Computed values

SmPt₂Si₂ (space group I4/mmm, No. 139)
functional: DFT-r2SCAN
formation energy from the elements: -1.1 eV atom⁻¹

LiPt₂Al (space group Fm3̄m, No. 225)
functional: r²SCAN+rVV10
formation energy from the elements: -1.0 eV atom⁻¹

TlAlF₆ (space group R3̄, No. 148)
functional: optB86b-vdW
formation energy from the elements: -2.8 eV atom⁻¹

Cs₂BaH₄ (space group I4̄2d, No. 122)
functional: DFT-r2SCAN
formation energy from the elements: -0.4 eV atom⁻¹

Mn3Fe6Ga3Ge2 (space group Cmcm)
functional: DFT-r2SCAN
formation energy from the elements: 0.0 eV atom⁻¹

L10 PtCd
functional: DFT-PBE
formation energy from the elements: -0.3 eV atom⁻¹

LiZn₂AlTe₄ (space group Pnma, No. 62)
functional: r²SCAN+rVV10
formation energy from the elements: -0.6 eV atom⁻¹

Ba₂ZnN₂ (space group Ibam, No. 72)
functional: r²SCAN+rVV10
formation energy from the elements: -0.5 eV atom⁻¹

LiMgHf₂Si₂ (space group P4̄m2, No. 115)
functional: DFT-PBE
formation energy from the elements: -0.5 eV atom⁻¹

RhCu₂Be₂ (space group P4/mmm, No. 123)
functional: DFT-r2SCAN
formation energy from the elements: -0.3 eV atom⁻¹

Zr₃Al₃C₅ (space group R3m, No. 160)
functional: DFT-r2SCAN
formation energy from the elements: -0.7 eV atom⁻¹

LaRh₃B₂ (space group P6/mmm, No. 191)
functional: DFT-PBE
formation energy from the elements: -0.7 eV atom⁻¹